Calculated properties

SnGeSTe (R3m), indium substituting for tin (InSn), 1/7 substitution; DFT-PBE; cell length a 4.138 Å; cell parameter along the c axis 21.79 Å; average of the 3 shortest interatomic distances from the doping site 2.831 Å; atomic volume change ΔΩ/Ω0 -0.059 %